We ran derived from the study of a defect (r2SCAN, against HSE06's band edges), and from the study of self-trapping (r2SCAN, with the carrier's self-interaction removed) on thortveitite-type indium disilicate and found that its ΔE for replacing h⁺ with H⁺ is -1.26 eV. When BiScSe3 in P21/m is calculated with r2SCAN meta-GGA, the K_0 is 18 GPa. When a (100)-oriented surface of CaIr2Zr2 in I4/mmm (slab: large) is calculated with RPBE, the RPBE-calculated hydrogen adsorption energy ΔE_H* is -0.671 eV. We ran r2SCAN+rVV10 on the (130) surface of Ti3SiN in Cmcm and found that its surface energy is 2.14 J/m².